Q: What does DD-PBE0 on HSE06 geometries give for a Pt-for-Al substitution (PtAl) in alpha-alumina (R-3c, no. 167) (charge -1, spin 1, about C3 symmetry, nucleus: O with 4 Al at 1.81 to 2.01 Å, 4.23 Å from the atom with the most spin, mean of 3 alike)?
A: The isotropic part of the ¹⁷O hyperfine tensor is -2.27 MHz, the ¹⁷O anisotropic HFCC A_aniso (A∥ = A_iso + 2A_aniso) is -0.42 MHz and the spin-up minus spin-down electron count in the atom's Voronoi cell is 0.004 electrons.

Task: estimate the DFT (PBEsol) result for diffusion of the pair of substitutional Si and a vacancy on Hf sites along the (100) twin boundary in monoclinic HfO2 (charge -4) (remark: the same calculation in r2SCAN missed its lab check; no finite-size charge correction).
Answer: migration barrier along [010] 3.94 eV, migration barrier along [001] 3.75 eV and lowest-direction migration energy relative to bulk -0.21 eV

Q: What does r2SCAN-D4/SMD//B3LYP-D4 give for HF2⁻-mediated Si–N bond breaking in the Si(OH)3-NHSi(NH2)3 cluster model of silicon nitride in water (3 further explicit waters, etchant at 1 mol/L, associative path) (remark: this method missed its lab check; ωB97M-V's Si-N barriers are far below those from measured etch rates)?
A: The Δ‡G at 25 °C (greatest increase from the reactants or any preceding local minimum) is 62.9 kJ mol⁻¹ and the log10 k (Eyring, per bond, k in s⁻¹, 25 °C, 1 M etchant) is 1.8.

Task: estimate the r2SCAN meta-GGA result for the recoil ejection of Cl from the surface of Si0.5Ge0.5(100)-(2×1), with one H on each dimer atom, then modified (H replaced by Cl: 0.8 per nm²) (kick along the outward normal to the Cl atom, which has 1 Cl-Si bond to the surface and is outermost, 1.22 nm² cell at 0 K) (remark: Bader's method divides the host's own bonds unreliably).
Answer: mean Bader charge on the bonded Si neighbors before the kick 0.93 e

Task: estimate the PBEsol at r2SCAN's lattice result for N on O's site next to interstitial H in rhombohedral LaAlO3 (R-3c) (charge 0, C1 symmetry, local vibrational mode: the highest of 2, mainly a stretch of N-H).
Answer: harmonic frequency 3384 cm^-1

Task: estimate the r2SCAN+rVV10 result for S-covered Ru(10-10) at a coverage of 4.4 S atoms/nm², starting from the clean surface (0.92 nm² cell) (remark: r2SCAN+rVV10's magnetism here may be an artefact).
Answer: Q_Bader (mean, before modification) of surface Ru that ends up bonded to 1 added S -0.04 e, post-modification mean Bader charge of surface Ru bound to 1 added S 0.11 e, ⟨d(Ru–Ru)⟩ of the intact back bonds before modification for surface Ru bonded to 1 of the added S atoms 2.635 Å and mean Ru–Ru back-bond length after modification, intact back bonds of surface Ru bonded to 1 added S 2.645 Å

Q: What does RPBE//rev-vdW-DF2 give for the surface reaction SiI2OCH(CH3)2(ads) → SiIOCH(CH3)2(ads) + I(ads) on C49-TiSi2(021) with Si termination (lattice parameters a < c < b) (remark: not checked against measurements)?
A: The reaction energy for separately adsorbed reactants and products is -0.70 eV.

Task: estimate the r2SCAN+rVV10 result for the ligand transfer F* + SiH4 → H* + SiH3F, which hands H to a top Ga atom (originally bonded to 3 F and 2 O) on F-terminated β-Ga2O3(010) (11.6 F/nm²) (1.37 nm² cell) (remark: this method missed its lab check on barriers; the surface is metastable, as it has a lower form).
Answer: reaction barrier with respect to the adsorbed reactant 0.47 eV, energy of the TS referenced to the separated reactants -0.18 eV, reverse reaction barrier with the products still adsorbed 0.88 eV and effective barrier including desorption, defined as the largest rise from any state to a later state 0.87 eV